{"compound": "Cu2In2SiS6", "space_group": "C2", "system": "temperature: 300", "method": "r²SCAN", "lattice thermal conductivity along the c axis at 300 K (BTE, r2SCAN) [W/m-K]": 6.52}
{"compound": "Hf3SnO8", "space_group": "P-1", "system": "temperature: 300", "method": "r²SCAN", "lattice thermal conductivity along the c axis at 300 K (BTE, r2SCAN) [W/m-K]": 5.45}
{"compound": "Ga3AlN4", "space_group": "Pmn21", "system": "temperature: 300", "method": "r²SCAN", "lattice thermal conductivity along the c axis at 300 K (BTE, r2SCAN) [W/m-K]": 134.25}
{"compound": "LaVN3", "space_group": "P21/c", "system": "temperature: 300", "method": "r²SCAN", "lattice thermal conductivity along the c axis at 300 K (BTE, r2SCAN) [W/m-K]": 4.98}